Calculated properties

According to LDA, Hf₆CoIn₂ [P-62m, hexagonal] (remark: doubtful: it includes the strain energy of another functional's geometry) has an E_f of -0.26 eV/atom.
According to r2SCAN, the point defect Ce_{Gd} in A-type Gd₂O₃ (1-in-12 replacement) has a total spin magnetic moment of the cell of 78 Bohr magnetons and a largest atomic spin magnetic moment of 6.753 Bohr magnetons.
At the optB88-vdW level, the point defect Sb_{S} in Li₂PbSnS₂Se₂ [C2, monoclinic] (1-in-8 replacement) shows a total spin magnetic moment of the cell of 0.997 Bohr magnetons and a largest atomic spin magnetic moment of 0.266 Bohr magnetons.
At the MS0 level, ScHfPd6 [P63/mmc] shows an electronic density of states near the Fermi level (within about 0.4 eV) of 0.567 states/eV per atom.